monoclinic Be2F3I (Cm) (+0.5% uniaxial deformation along [010]) was studied in HSE06+BSE, where its electron–hole binding energy of the lowest direct excitonic state equals 1.524 eV, its optical gap (lowest bright exciton) equals 4.738 eV and its real part of the complex refractive index at 589 nm with excitonic effects equals 1.653. Within r²SCAN, trigonal Cs2MnF6 (cesium hexafluoromanganate(IV)) (P-3m1) (+2% biaxial strain in (0001), no Poisson relaxation) is found to have a me* of 5.27 mₑ. rhombohedral NbNi4 (R-3m) was studied in PBEsol+SOC, where its magnetization M equals 0.36 μB per atom. Within PBEsol+DMFT, tetragonal Co4CuMo (I422) is found to have a largest local d moment surviving at long times in the paramagnet of 0.497 μB, a largest equal-time local magnetic moment of any d shell of 1.785 μB and a quasiparticle mass enhancement of 1.949. Within PET-OMat-S (machine-learned potential), NbNi (Pmma) (remark: without LO-TO splitting) is found to have a highest optical phonon frequency at Γ of 249 cm^-1. Within SCAN+rVV10, C6H4N2O4 (P21/c) (remark: doubtful) is found to have a hole effective mass (harmonic mean over directions) of 4.716 mₑ. SrRhIrGe2 (I-4m2) was studied in LAK, where its DOS within ~0.2 eV of EF equals 0.248 states/eV per atom. Within EAM (force field), hexagonal Ni7Ta (P-6m2) is found to have a frequency of the lowest Γ-point optical mode (negative values denote imaginary frequencies) of 117.9 cm^-1.